First-principles data

Crystal; Symmetry; Method; Result
rhombohedral BrF2Gd; R-3m; r2SCAN+rVV10; "⟨q_Bader⟩(Gd) 2.27 e; ⟨q_Bader⟩(Br) -0.67 e; ⟨q_Bader⟩(F) -0.80 e"
orthorhombic C2Mn2Y; Fddd; r2SCAN; "⟨q_Bader⟩(Y) 1.70 e; ⟨q_Bader⟩(Mn) 0.76 e; ⟨q_Bader⟩(C) -1.61 e"
orthorhombic BaCa5Mg6; Cmmm; r2SCAN; "⟨q_Bader⟩(Ba) 0.81 e; ⟨q_Bader⟩(Ca) 1.20 e; ⟨q_Bader⟩(Mg) -1.13 e"
triclinic C16H18Se2; P-1; r2SCAN+rVV10; "⟨q_Bader⟩(C) -0.05 e; ⟨q_Bader⟩(H) 0.04 e; ⟨q_Bader⟩(Se) 0.04 e"
hexagonal Au6InPd; P-6m2; r2SCAN; "⟨q_Bader⟩(Pd) 0.06 e; ⟨q_Bader⟩(Au) -0.17 e; ⟨q_Bader⟩(In) 0.97 e"
cubic AgMnO3; Im-3; r2SCAN+U; "⟨q_Bader⟩(Ag) 1.12 e; ⟨q_Bader⟩(Mn) 1.95 e; ⟨q_Bader⟩(O) -1.02 e"
T2-B2Nb5Si; -; r2SCAN; "⟨q_Bader⟩(Nb) 0.86 e; ⟨q_Bader⟩(Si) -1.56 e; ⟨q_Bader⟩(B) -1.37 e"
tetragonal Hf2Zn; I4/mmm; r2SCAN; ⟨q_Bader⟩(Zn) -1.15 e
orthorhombic GeNb8; Fmmm; r2SCAN; "⟨q_Bader⟩(Nb) 0.13 e; ⟨q_Bader⟩(Ge) -1.05 e"
Y(BH4)3; Fm-3c; r2SCAN; "⟨q_Bader⟩(Y) 2.16 e; ⟨q_Bader⟩(B) 1.81 e; ⟨q_Bader⟩(H) -0.63 e"
Sr2Ga2Sn3; C2/m; r2SCAN; "⟨q_Bader⟩(Sr) 1.35 e; ⟨q_Bader⟩(Ga) -0.35 e; ⟨q_Bader⟩(Sn) -0.66 e"
orthorhombic CuEu2S3; Pnma; r2SCAN; "⟨q_Bader⟩(Eu) 1.65 e; ⟨q_Bader⟩(Cu) 0.44 e; ⟨q_Bader⟩(S) -1.25 e"
trigonal HgI6La2; P-31m; r2SCAN+rVV10; "⟨q_Bader⟩(La) 1.88 e; ⟨q_Bader⟩(Hg) -0.02 e; ⟨q_Bader⟩(I) -0.62 e"
tetragonal PdZn2Zr3; P4mm; r2SCAN; "⟨q_Bader⟩(Zr) 0.99 e; ⟨q_Bader⟩(Pd) -1.13 e; ⟨q_Bader⟩(Zn) -0.79 e"
tetragonal EuLi2Se4Si; I-42m; r2SCAN; "⟨q_Bader⟩(Li) 0.89 e; ⟨q_Bader⟩(Eu) 1.49 e; ⟨q_Bader⟩(Si) 2.27 e; ⟨q_Bader⟩(Se) -1.38 e"
Y4N3F; Cmmm; r2SCAN; "⟨q_Bader⟩(Y) 1.78 e; ⟨q_Bader⟩(N) -2.06 e; ⟨q_Bader⟩(F) -0.93 e"
hexagonal Ca6PSn2; P-62m; r2SCAN; "⟨q_Bader⟩(Ca) 1.28 e; ⟨q_Bader⟩(Sn) -2.65 e; ⟨q_Bader⟩(P) -2.35 e"
cubic GdMgZn2; Fm-3m; r2SCAN; "⟨q_Bader⟩(Gd) 1.26 e; ⟨q_Bader⟩(Mg) 1.50 e; ⟨q_Bader⟩(Zn) -1.38 e"
NASICON-type Hf2O12P3Rb; -; r2SCAN; "⟨q_Bader⟩(Rb) 0.91 e; ⟨q_Bader⟩(Hf) 2.86 e; ⟨q_Bader⟩(P) 3.92 e; ⟨q_Bader⟩(O) -1.53 e"
tetragonal Fe4Ni15Ru; P4/mmm; r2SCAN; "⟨q_Bader⟩(Fe) 0.52 e; ⟨q_Bader⟩(Ni) -0.14 e; ⟨q_Bader⟩(Ru) -0.05 e"
tetragonal MoV12W3; P4/mmm; r2SCAN; "⟨q_Bader⟩(V) 0.39 e; ⟨q_Bader⟩(W) -1.24 e; ⟨q_Bader⟩(Mo) -0.92 e"
cubic C18Er10Mn13; I-43m; r2SCAN; "⟨q_Bader⟩(Er) 1.80 e; ⟨q_Bader⟩(Mn) 0.59 e; ⟨q_Bader⟩(C) -1.42 e"
tetragonal F6InLiMg; P4_2nm; r2SCAN; "⟨q_Bader⟩(Li) 0.93 e; ⟨q_Bader⟩(Mg) 1.80 e; ⟨q_Bader⟩(In) 2.21 e; ⟨q_Bader⟩(F) -0.82 e"
rhombohedral Cu5Y2Zn12; R-3m; r2SCAN; "⟨q_Bader⟩(Y) 1.66 e; ⟨q_Bader⟩(Cu) -0.28 e; ⟨q_Bader⟩(Zn) -0.16 e"
cubic MgNiPdZn; F-43m; r2SCAN; "⟨q_Bader⟩(Mg) 1.59 e; ⟨q_Bader⟩(Ni) -0.57 e; ⟨q_Bader⟩(Pd) -1.16 e; ⟨q_Bader⟩(Zn) 0.14 e"
monoclinic K2O7Rb2V2; C2/m; r2SCAN; "⟨q_Bader⟩(Rb) 0.87 e; ⟨q_Bader⟩(K) 0.87 e; ⟨q_Bader⟩(V) 2.22 e; ⟨q_Bader⟩(O) -1.13 e"
monoclinic Ga2PtSr2; C2/m; r2SCAN; "⟨q_Bader⟩(Sr) 1.35 e; ⟨q_Bader⟩(Pt) -1.55 e; ⟨q_Bader⟩(Ga) -0.57 e"
tetragonal BCaCo2P; I4mm; r2SCAN; "⟨q_Bader⟩(Ca) 1.41 e; ⟨q_Bader⟩(Co) -0.04 e; ⟨q_Bader⟩(B) -0.52 e; ⟨q_Bader⟩(P) -0.80 e"
Ca5SnS6; C2/m; r2SCAN; "⟨q_Bader⟩(Ca) 1.52 e; ⟨q_Bader⟩(Sn) 1.07 e; ⟨q_Bader⟩(S) -1.45 e"
SrCu2F8; I422; r2SCAN; "⟨q_Bader⟩(Sr) 1.77 e; ⟨q_Bader⟩(Cu) 1.60 e; ⟨q_Bader⟩(F) -0.62 e"
monoclinic AgCl8Cu2Pd; P2/m; r2SCAN+U+rVV10; "⟨q_Bader⟩(Ag) 0.84 e; ⟨q_Bader⟩(Cu) 0.99 e; ⟨q_Bader⟩(Pd) 0.75 e; ⟨q_Bader⟩(Cl) -0.45 e"
tetragonal Cl6Tl2V; I4/mmm; r2SCAN+U+rVV10; "⟨q_Bader⟩(Tl) 0.81 e; ⟨q_Bader⟩(V) 1.94 e; ⟨q_Bader⟩(Cl) -0.59 e"